Compound, Space group, Case, Theory, Remark, Result
ZrHf4S5Se5, "P3m1, No. 156", "tellurium on the sulfur site (site 2 of 5), 1 out of 15", r²SCAN+D3(BJ), -, cell length a 3.708 Å; lattice parameter c 30.52 Å; mean distance between the dopant and its 3 nearest neighbours 2.883 Å; per-atom volume change ΔV/V_0 1.652 %
ordered Sn0.5Si0.5O2, "Cmmm, No. 65", "bismuth on the silicon site, 1 out of 4", PBEsol, -, calculated maximum gap around the Fermi energy 0.974 eV; calculated ε(lowest unoccupied) − ε(highest occupied) 0.000 eV
SrTaIr, P4/nmm, "(100) surface, 11.3 Å film", r2SCAN, -, mean NN distance 2.805 Å; extent of the slab's atomic coordinates along the surface normal 9.450 Å; shortest interatomic distance 2.436 Å
In3La5O, "Fmmm, No. 69", "tin on the indium site (9-fold site), 1 out of 12", r2SCAN, -, substitution energy E_sub -0.71 eV
Ge13C, I-4m2, "neutral Ge vacancy (site 2 of 7), 28-atom cell", r2SCAN, -, average outward relaxation of the first-neighbor shell around the defect -0.178 Å; maximum atomic displacement in the host lattice 0.265 Å
IrLaSiP, "P4/nmm, No. 129", "neutral phosphorus monovacancy, 32-atom host supercell, chemical potentials taken from the elemental phases", r2SCAN, -, formation enthalpy 1.96 eV
Zn3Hg3S4Te2, "Cm, No. 8", -, PBEsol, -, atomic volume 25.1 A^3/atom
AgNiCa2C, "P4/mmm, No. 123", "nitrogen on the carbon site, 1 out of 6", LDA, -, electronic DOS in a window of about ±0.4 eV centered on the Fermi energy 0.423 states/eV per atom
Cu2Pd7, "P-31m, No. 162", "zinc on the copper site, 16.7% Zn doping", HSE06, -, electronic DOS in a window of about ±0.4 eV centered on the Fermi energy 0.731 states/eV per atom
EuHBr (europium hydride bromide), "P4/nmm, No. 129", -, SevenNet-0 (machine-learned potential), -, atomic volume 21.2 A^3/atom
AlAu6La2, "P-3m1, No. 164", "(11-20)-oriented surface, 6.3-Å-thick slab", HSE12, -, electron work function 4.17 eV
L12 Ni3Mn, -, "germanium on the nickel site, 1 out of 24", PBEsol, -, substitution energy E_sub -0.97 eV
CoZr6As2, "P31m, No. 157", "neutral zirconium interstitial, supercell size: 27 atoms", r2SCAN, -, maximum atomic displacement in the host lattice 1.362 Å
Ni2Mn, "I4_1/amd, No. 141", "(0 0 1)-oriented surface, 10.8-Å-thick slab", r2SCAN, -, electronic DOS in a window of about ±0.2 eV centered on the Fermi energy 0.666 states/eV per atom; maximum atom-resolved spin moment 4.033 μB
Mn2Ni4Zn3, C2/m, "(001) surface, 14.7 Å film", HISS, doubtful, electron work function 4.02 eV
RhCa2N2, "I4/mmm, No. 139", "neutral calcium monovacancy, 25-atom host supercell, chemical potentials taken from the elemental phases", PBEsol, -, formation enthalpy 4.67 eV
MnCa2Br6, -, "neutral manganese-on-calcium antisite in a sheet, supercell size: 27 atoms", MS1, -, total magnetization of the cell 20 μB; maximum atom-resolved spin moment 4.562 μB
Sc5Co2Te, Fmmm, "neutral Te-on-Co antisite, 32-atom cell", r2SCAN, -, electronic DOS in a window of about ±0.4 eV centered on the Fermi energy 0.830 states/eV per atom
Tl2MgSiSe4, "I-42m, No. 121", "(1 0 0)-oriented surface, 11.9-Å-thick slab", AM05, -, surface energy σ 0.15 J/m²
perovskite strontium ferrate(IV), -, "scandium on the strontium site, 1 out of 7", HSE06, -, total magnetization of the cell 29 μB; maximum atom-resolved spin moment 3.660 μB
BiInTi4N2, "P-6m2, No. 187", "(11-20)-oriented surface, 8.0-Å-thick slab", r2SCAN, -, electron work function 3.72 eV
Al3CoRu2, "P4/nmm, No. 129", "neutral ruthenium-on-aluminum antisite (8-fold site), supercell size: 24 atoms", HISS, doubtful, total magnetization of the cell 5.385 μB
CdO (cadmium monoxide), "I4/mcm, No. 140", -, PBEsol, -, electronic DOS in a window of about ±0.4 eV centered on the Fermi energy 0.138 states/eV per atom
Ga4In8Sb9P3, "Fmm2, No. 42", -, PBEsol, -, mixing enthalpy with respect to P-4m2 In2GaP3 and P-4m2 In2GaSb3 21.38 meV per atom